At the r2SCAN+rVV10 level, Sr₂CaS₃ (space group P3̄m1, No. 164) shows a mean Bader basin volume V_Bader of Sr of 18.5 Å^3, a mean Bader basin volume V_Bader of Ca of 13.7 Å^3 and a mean Bader basin volume V_Bader of S of 34.5 Å^3.
According to DFT-r2SCAN, terbium dihydride (space group Fm3̄m, No. 225) has a mean Bader basin volume V_Bader of Tb of 17.6 Å^3 and a mean Bader basin volume V_Bader of H of 9.0 Å^3.